Computed values

InGaO₃ (indium gallium oxide) (space group R3c) (+1.8% [11̄00]/[112̄0] shear strain) was studied in PBEsol, where its E(ε) − E(0) equals 0.930 meV/atom and its stress in shear equals 1.496 GPa.
Within PBE+D3(BJ), RuIrBr₆ (ruthenium iridium bromide) (space group P3̄1m) is found to have a volume of 26.6 Å³/atom.
Within r²SCAN, LiPbP (lithium lead phosphide) (space group P4₂/mmc) is found to have a density of states within about 0.2 eV of the Fermi energy of 0.164 states/eV per atom.
Ba₂ZrTiO₆ (barium zirconium titanium oxide) (space group Fm3̄m) (at 5 gigapascals) was studied in LDA, where its mh* (harmonic average over directions) equals 1.146 m_e.